Simulation summary

SmYCo₄ (space group F4̄3m, #216) | r2SCAN meta-GGA (remark: 4f moments left out) | net moment: 0.66 μB/atom
Dy₅Ru₂Te₂ (space group Cmce, #64) | r2SCAN+rVV10 (remark: 4f moments left out) | net moment: 0.00 μB/atom
K3MnCrO8 (space group R3m) | r2SCAN meta-GGA | net moment: 0.00 μB/atom
Y₂Au₂Sn (space group P4₂/mnm, #136) | r2SCAN+rVV10 | net moment: 0.00 μB/atom
AlSiCN (space group Pmc2₁, #26) | r2SCAN meta-GGA | net moment: 0.00 μB/atom
AgHg₂InSe₄ (space group Cm, #8) | r2SCAN meta-GGA | net moment: 0.00 μB/atom
La₈InGa₇O₂₄ (space group P1̄, #2) | HSE06 hybrid DFT | net moment: 0.00 μB/atom
Cs₂MnTe₂ (space group Ibam, #72) | r2SCAN+rVV10 | net moment: 0.00 μB/atom
MgSn₇Nb₈O₂₈ (space group C2, #5) | HSE06 hybrid DFT | net moment: 0.00 μB/atom
ZrRh (space group Pnma, #62) | r2SCAN meta-GGA | net moment: 0.00 μB/atom
Ca₇InNb₈F₄₈ (space group P1̄, #2) | r2SCAN meta-GGA (remark: the magnetic order is undecided) | net moment: 0.11 μB/atom
LuZn₁₅Ge₁₆P₃₂ (space group I4̄, #82) | r2SCAN meta-GGA | net moment: 0.00 μB/atom